Calculated properties

LAK on r2SCAN geometries run on amorphous InGaZnO4 (cooled at 270 K/ps), metal atom (of those within 4 Å) whose 1s level changes most at an O vacancy (charge +2) (remark: such values missed their lab check; a learned potential made the glass; some sites include a lasting rearrangement of the glass) finished: mean absolute ⁶⁷Zn quadrupolar coupling constant C_Q over 12 sites where that atom is Zn = 39.2 MHz, min abs(C_Q) of ⁶⁷Zn over 12 sites where the atom is Zn = 15.3 MHz, upper end of the range of ⁶⁷Zn C_Q magnitudes across 12 sites occupied by zinc = 60.7 MHz, 1σ dispersion in the magnitude of C_Q (e²qQ/h) for ⁶⁷Zn over 12 zinc sites = 14.3 MHz, magnitude of the ⁶⁷Zn quadrupole coupling constant C_Q (e²qQ/h), mean of 7 sites bonded to 4 O = 30.0 MHz
LAK on r2SCAN geometries run on a-InGaZnO (In:Ga:Zn = 1:4:1), metal with a share of the trapped electrons at an O vacancy holding one H (charge -1; with two electrons trapped on metals) (remark: such values missed their lab check; a learned potential made the glass; some sites may ionize in a larger cell; some sites include a lasting rearrangement of the glass; most sites are probably less stable than at charge +1) finished: mean absolute ⁶⁷Zn quadrupolar coupling constant C_Q over 4 sites where that atom is Zn = 21.8 MHz, min abs(C_Q) of ⁶⁷Zn over 4 sites where the atom is Zn = 12.3 MHz, upper end of the range of ⁶⁷Zn C_Q magnitudes across 4 sites occupied by zinc = 37.0 MHz, 1σ dispersion in the magnitude of C_Q (e²qQ/h) for ⁶⁷Zn over 4 zinc sites = 11.8 MHz, arithmetic mean of the unsigned ⁷¹Ga quadrupole couplings C_Q (eQV_zz/h) at 31 such gallium sites = 25.8 MHz, lowest absolute value of e²qQ/h (C_Q) for ⁷¹Ga among 31 such sites occupied by gallium = 9.1 MHz